With HSE06, we obtain for MnGeS2 (C2/m) (-1% biaxial strain in the (001) plane) a calculated band-gap energy of 1.14 eV.
Calculations on Pb2Au4P3Sb (Cm) (uniaxial strain ε = +1% along [100]) with GGA-PBEsol yield a calculated band-gap energy of 0.00 eV.
Calculations on cubic CdIn2S4 with LDA yield a calculated band-gap energy of 1.19 eV. In the lab, CdIn2S4 (Fd-3m) shows a band gap of 2.3 eV (spinel).
With LDA, we obtain for NbVO5 (Pm) (+1.6% equibiaxial strain in (001)) a calculated band-gap energy of 0.78 eV.
With GGA-PBEsol, we obtain for Ge3Si13 (Pm) (+1.5% equibiaxial strain in (001)) a calculated band-gap energy of 0.41 eV.
Calculations on rutile MgF2 (external pressure of 2.5 GPa) with LDA yield a calculated band-gap energy of 6.88 eV. In the lab, MgF2 (P42/mnm) at ambient pressure shows a band gap of 12.0 eV.
Calculations on ScGa2AlO6 (R3) with GLLB-SC yield a calculated band-gap energy of 6.89 eV.
With rVV10, we obtain for NbS2Cl2 (C2/m) (uniaxial strain ε = -2.4% along [100]) a calculated band-gap energy of 1.42 eV. In experiments on unstrained NbS2Cl2 (C2/m), the band gap is 1.89 eV (single crystal, 298 K, indirect, optical absorption).